At the HSE level, a (110) film of CsSnS3 (about 7 Å thick, with Se for the outermost S) shows a calculated smallest direct gap of 2.963 eV.
At the HISS level, a (010)-oriented surface of orthorhombic CuAgCa<sub>4</sub>N<sub>2</sub> (Amm2) (3.5 Å thick layer) shows a calculated smallest direct gap of 0.613 eV.
At the GGA-PBEsol level, a (110)-oriented surface of monoclinic BaI<sub>2</sub>O<sub>6</sub> (C2/c) (12.3 Å thick layer) shows a calculated smallest direct gap of 3.504 eV.
At the HSE12s level, a two-dimensional crystal of monoclinic Ta<sub>2</sub>NiS<sub>6</sub> (C2/m) (thickness of 2 layers) (remark: doubtful) shows a calculated smallest direct gap of 0.837 eV.
At the HISS level, trigonal InSiO<sub>3</sub> (P-31m) shows a calculated smallest direct gap of 5.152 eV and a hole mass (harmonic mean over directions) of 0.607 m_e.
At the HSE level, the (010) surface of Cu2CdSiSSe3 (Cm) (11.9 Å film) shows a calculated smallest direct gap of 2.087 eV.
At the r2SCAN+rVV10 level, a (010)-oriented surface of monoclinic TlCsTeSe<sub>2</sub> (C2/m) (5.4 Å thick layer) shows a calculated smallest direct gap of 1.397 eV.
According to GGA-PBEsol, the (10-10) surface of AlSnO3 (P-31m) (8.6 Å film) has a calculated smallest direct gap of 2.028 eV.
At the GGA-PBEsol level, the (111) surface of Ca2RuH6 (Fm-3m) (12.3 Å film) shows a calculated smallest direct gap of 2.420 eV.
At the GLLB-SC level, a (001)-oriented surface of triclinic Ba<sub>2</sub>Se<sub>3</sub> (P-1) (6.5 Å thick layer) shows a calculated smallest direct gap of 3.320 eV.
According to HSE03, orthorhombic MgCa<sub>2</sub>O<sub>3</sub> (Immm) has a calculated smallest direct gap of 5.615 eV.
At the HSE12s level, Ge3Si (Pmm2) shows a calculated smallest direct gap of 0.720 eV.
At the HSE level, a (100)-oriented surface of tetragonal K<sub>4</sub>OBr<sub>2</sub> (I4/mmm) (12.8 Å thick layer) shows a calculated smallest direct gap of 2.011 eV.
According to HISS+SOC, a (010)-oriented surface of orthorhombic OsCsNO<sub>3</sub> (Pnma) (3.6 Å thick layer) has a calculated smallest direct gap of 5.212 eV.
At the HSEsol level, the Ge3SSeTe(010) surface (Cm, no. 8) (5.9 Å slab) shows a calculated smallest direct gap of 1.115 eV.
According to HISS+SOC, a (001)-oriented surface of monoclinic NbBa<sub>2</sub>Li<sub>3</sub>N<sub>4</sub> (C2/c) (4.8 Å thick layer) has a calculated smallest direct gap of 2.263 eV.